[transition-state theory on rev-vdW-DF2//r²SCAN+rVV10] bare Cu(111), reaction CoCp2 → Co(C5H5)* + C5H5* (CoCp2 = bis(cyclopentadienyl)cobalt) at a full inhibitor layer of aniline (bound by aniline → C6H6N* + ½ H2; 5.4 per nm²), 1.48 nm² cell, gas at 10 Pa (remark: not checked against measurements; a surface atom is drawn up, over an unknown barrier; from a constrained structure, not a true saddle; with estimated vibrations): log10(k/s⁻¹) from the adsorbed state at 250 °C = -25.4
[transition-state theory on r²SCAN-D4//PBE0-D3(BJ)] gas-phase reaction TaHF4 → TaF3 + HF (remark: not checked against measurements; the saddle lies below the separated products): decadic logarithm of k∞ in s⁻¹ at a temperature of 200 °C = -17.2, decadic logarithm of k∞ in s⁻¹ at a temperature of 300 °C = -11.6, decadic logarithm of k∞ in s⁻¹ at a temperature of 400 °C = -7.8
[r²SCAN molecular dynamics] bare Si0.5Ge0.5(100), with buckled dimers (p(2×2)), recoil ejection of Si from the surface, kick along the outward normal to the Si atom, which has 3 Si-Ge bonds to the surface and lies 0.88 Å below the highest atom, 1.22 nm² cell at 0 K, one trajectory after a recoil of 6.391 eV: surface-normal KE of Si (t = 85.05 fs) = 0.61 eV, surface-normal KE of Si (t = 112.87 fs) = 0.38 eV, surface-normal KE of Si (t = 148.64 fs) = 0.22 eV
[a mean-field microkinetic model on r²SCAN+rVV10//rev-vdW-DF2 (worse than guessing on published processes)] thermal ALD of Mo3Si on Si-terminated Mo3Si(110) using Mo(N(CH3)2)4 followed by SiH2I2, doses: 10 Pa for 2 s then 100 Pa for 10 s, with 5 s purges (remark: this model missed its lab check; growth from the precursor alone may be false; the model has no sink for the precursor's carbon, so any that stays limits growth; some by-products' volatility is assumed; saturation is unsure, as dense layers rebuild the surface; no growth of Mo3Si, with solid C favoured; that may be false, as this functional puts deposition too far uphill; the precursor alone deposits more if its residues can form a compound): net GPC (Mo, 200 °C) = 0.056 atoms/nm², net GPC (Si, 200 °C) = 0.11 atoms/nm²
[r²SCAN on r²SCAN+rVV10 geometries] Ru(0001) (clean surface), surface Ru atom (bonded to 9 Ru, and to N of the adsorbate; 0.1 Å above the adsorbate-free surface's top heavy atom; one of 2 alike) beside reacted SiH(NMe2)3 (split into C6H18N3Si (on Ru) and H (on Ru)), surface concentration Γ = 0.99 nm⁻² (remark: other products may be lower): ground-state q_Bader(Ru) = 0.10 e, Bader atomic charge q(Ru) in the core-hole final state, hole charge counted = -0.18 e
[LAK on r²SCAN geometries] amorphous GaZnO_x (Ga/Zn = 2/1), Zn atom (bonded to 4 O at 1.92 to 2.10 Å), no defects, quench #1 (remark: such values missed their lab check; a learned potential made the glass): ⁶⁷Zn C_Q = -25.6 MHz
[ωB97X-D3(BJ)] gaseous Rh(OH)3⁻, doublet, anion of: trihydroxorhodium: net atomic charge of rhodium in the Hirshfeld scheme = 0.23 e, minimum Hirshfeld fragment charge q(OH) of one hydroxo ligand = -0.42 e, highest net Hirshfeld charge of any hydroxido ligand = -0.39 e, Hirshfeld spin population ρ_spin(Rh) = 0.81, minimum Hirshfeld spin population on an OH ligand = -0.01, maximum Hirshfeld spin population (α − β) of one coordinated OH group = 0.10
[ωB97M-V//ωB97X-D3(BJ)] reaction WOBr(g) → WO(g) + Br(g) (remark: not checked against measurements; a ground state's spin is unsure): bond cleavage energy at 0 K = 3.70 eV